tetragonal Hg2SiTe4 in I-42m, neutral silicon vacancy (V(Si)), vs. pure elements, 35 atoms/cell; PET-OMAD-S (machine-learned potential); E_f: 2.29 eV